La2OsRu2Ni (C2/m) by r2SCAN meta-GGA => mean distance from the Os site to its 12 nearest neighbours 2.930 Å